gallium phosphide, Rh_Ga center, overall spin moment 1 μB when the defect charge is +1, 0 μB when it is 0 | DD-r²SCAN (remark: the spin is unsure) | transition level ε(+/0) measured from the VBM: 0.59 eV | transition level ε(+/0) measured down from the CBM: 1.76 eV
Si2H6(a) → SiH3SiH2(a) + H(a) on the Mo(321) surface with a preadsorbed fluorine density of 10.8 atoms/nm², periodic surface cell of 1.11 square nanometres | rev-vdW-DF2 (remark: this method missed its lab check on clean surfaces' barriers; the saddle is mainly another motion than the bond's breaking) | ETS relative to the gas-phase reactant: -1.22 eV
NH2 adsorbed on bare Cu(110), coverage 0.93 per nm², intact | r²SCAN+rVV10 | shortest adsorbate–surface N–Cu distance: 1.93 angstrom | largest change in N–H bond distance upon adsorption: -0.012 angstrom
V_O filled by one H in amorphous In-Mg-O, In:Mg = 5:1 | r2SCAN (remark: a learned potential made the glass; not checked against measurements) | std. dev. of ΔEr per H over sites, vacancy filled from H2 gas, charge 0 when empty and +1 when filled, Fermi level at the conduction band minimum: 0.26 eV | std. dev. of ΔEr per H over sites, vacancy filled from H2 gas, charge +2 when empty and +1 when filled, Fermi level at the conduction band minimum: 0.42 eV